DFT results

## TiCl4 on hydroxyl-covered β-Ga2O3(010), terminal OH density 5.8 nm⁻², bridging OH density 5.8 nm⁻², adsorbed as the whole molecule, 0.73 per square nanometre
ωB97M-V//r²SCAN+rVV10 results
remark: not checked against measurements
adsorption energy (negative if bound): -1.87 eV

## OH on clean monoclinic ZrO2(-111), adsorbed as the whole molecule, 0.75 per square nanometre
RPBE-D3//r²SCAN+rVV10 results
remark: not checked against measurements
adsorption energy (negative if bound): -1.55 eV

## atomic Cl adsorbed on GaN(0001), with OH on three in four of the top Ga atoms and H2O on the rest, adsorbate density 0.95 nm^-2
ωB97M-V//r²SCAN+rVV10 results
remark: not checked against measurements; the slab has an unscreened polarization field; the surface is metastable, as it has a lower form
adsorption energy (negative if bound): -0.48 eV
adsorption energy (against half a free Cl2 molecule): 0.77 eV

## N2O on the unpassivated (10-10) face of wurtzite ZnO, adsorbed as the whole molecule, 0.75 per square nanometre
rev-vdW-DF2//r²SCAN+rVV10 results
adsorption energy (negative if bound): -0.41 eV

## TiCl4 adsorbed on InP(100)-(2×2), ending in P dimers with one H each, coverage 0.72 per nm², intact
RPBE-D3//r²SCAN+rVV10 results
remark: not checked against measurements
adsorption energy (negative if bound): -0.99 eV

## AlH2F adsorbed on Al/Rh-terminated RhAl(110)
RPBE//rev-vdW-DF2 results
remark: the same calculation in rev-vdW-DF2 missed its lab check
adsorption energy (negative if bound): -2.58 eV
formation energy (against Al(s), HF(g) and H2(g)): -3.00 eV

## SnH4 adsorbed on hydroxylated α-Al2O3(0001), with 15.3 bridging OH per nm², coverage 0.73 per nm², intact
ωB97M-V//r²SCAN+rVV10 results
remark: not checked against measurements
adsorption energy (negative if bound): -0.43 eV

## SiCl4 adsorbed on the clean RuAl(110) surface, adsorbed as the whole molecule, 1.00 per square nanometre
vdW-DF2 results
remark: the same calculation in r2SCAN+rVV10 missed its lab check; at best metastable, as a reacted form is lower in r2SCAN+rVV10
adsorption energy (negative if bound): -0.45 eV

## HCl on H-terminated Si0.5Ge0.5(100)-(2×1), with one H per dimer atom, adsorbed as the whole molecule, 0.82 per square nanometre
RPBE-D3//r²SCAN+rVV10 results
remark: not checked against measurements; one random arrangement of the alloy
adsorption energy (negative if bound): -0.19 eV

## InMe3 adsorbed on amorphous SiO2 with 4.1 F per nm², adsorbed as the whole molecule, 0.69 per square nanometre
rev-vdW-DF2//r²SCAN+rVV10 results
remark: not checked against measurements; one small patch, and a learned potential made the glass; the surface is metastable, as it has a lower form
adsorption energy (negative if bound): -0.45 eV

## SiHMe3 adsorbed on bare bixbyite In2O3(111), adsorbed as the whole molecule, 0.56 per square nanometre
r²SCAN+rVV10 results
remark: not checked against measurements; at best metastable, as a reacted form is lower in r2SCAN+rVV10
adsorption energy (negative if bound): -0.83 eV

## trisilylamine adsorbed on fluorinated monoclinic HfO2(-111), with 18.3 F per nm², adsorbed as the whole molecule, 0.76 per square nanometre
ωB97M-V//r²SCAN+rVV10 results
remark: not checked against measurements; the surface is metastable, as it has a lower form; a bond of the surface opens
adsorption energy (negative if bound): -0.70 eV

## OH on clean Ir(111), adsorbed as the whole molecule, 0.98 per square nanometre
rev-vdW-DF2 results
remark: the same calculation in r2SCAN+rVV10 missed its lab check
adsorption energy (negative if bound): -2.80 eV

## SiH3N(CH3)2 adsorbed on Ni/Si-terminated NiSi(111) precovered with 2.6 Si per nm², 1.16 nm² cell
RPBE//rev-vdW-DF2 results
remark: the same calculation in rev-vdW-DF2 missed its lab check on clean surfaces
adsorption energy (negative if bound): 0.10 eV

## AlF on Rh(211)
RPBE//rev-vdW-DF2 results
remark: the same calculation in rev-vdW-DF2 missed its lab check
adsorption energy (negative if bound): -3.40 eV
formation energy (against Al(s), HF(g) and H2(g)): -3.34 eV

## ZrCl4 on clean Ru(0001), adsorbed as the whole molecule, 0.99 per square nanometre
vdW-DF2 results
remark: the same calculation in r2SCAN+rVV10 missed its lab check
adsorption energy (negative if bound): -1.50 eV

## Si(100)-(2×1) with one OH and one H on each dimer (OH all on the same side of the row) and adsorbed MoOCl4, adsorbed as the whole molecule, 0.85 per square nanometre
HSE06-D3//r²SCAN+rVV10 results
remark: not checked against measurements; the program warned about an electronic state; the gap nearly closes, so it's sensitive to the cell and method; at best metastable, as a reacted form is lower in r2SCAN+rVV10
adsorption energy (negative if bound): -1.29 eV

## acetic acid adsorbed on clean W(110), adsorbed as the whole molecule, 0.88 per square nanometre
r²SCAN+rVV10 results
remark: this method missed its lab check; at best metastable, as a reacted form is lower in r2SCAN+rVV10
adsorption energy (negative if bound): -2.12 eV

## HfCp2Cl2 adsorbed on bare monoclinic WO3(001), adsorbed as the whole molecule, 0.92 per square nanometre
rev-vdW-DF2//r²SCAN+rVV10 results
remark: not checked against measurements; at best metastable, as a reacted form is lower in r2SCAN+rVV10
adsorption energy (negative if bound): -0.91 eV

## MoO2Cl2 on the bare (101) surface of anatase TiO2, adsorbed as the whole molecule, 0.86 per square nanometre
ωB97M-V//r²SCAN+rVV10 results
remark: not checked against measurements; partly dissociated, with a bond stretched by over 18%
adsorption energy (negative if bound): -1.61 eV

## AlMe2Cl adsorbed on hydroxylated rutile SnO2(110), with 4.7 terminal OH and 4.7 bridging OH per nm², adsorbed as the whole molecule, 0.78 per square nanometre
rev-vdW-DF2//r²SCAN+rVV10 results
remark: not checked against measurements; depends on the slab's thickness; counts from the monomer, though the vapour can be largely dimers; at best metastable, as a reacted form is lower in r2SCAN+rVV10; a bond of the surface opens
adsorption energy (negative if bound): -1.59 eV

## HfCl4 adsorbed on bare tetragonal SrTiO3(001), SrO-ended, coverage 0.83 per nm², intact
ωB97M-V//r²SCAN+rVV10 results
remark: not checked against measurements; the real surface's reconstruction is left out; a bond of the surface opens
adsorption energy (negative if bound): -4.73 eV

## atomic F on bare alpha-MoO3(010), adsorbate density 0.77 nm^-2
HSE06-D3//r²SCAN+rVV10 results
remark: not checked against measurements
adsorption energy (negative if bound): -0.37 eV
adsorption energy (against half a free F2 molecule): 0.40 eV

## MoOBr3 adsorbed on Mo/Si-terminated tetragonal MoSi2(110)
RPBE//rev-vdW-DF2 results
remark: the same calculation in rev-vdW-DF2 missed its lab check
adsorption energy (negative if bound): -2.99 eV
formation energy (against Mo(s), HBr(g), H2O(g) and H2(g)): -3.90 eV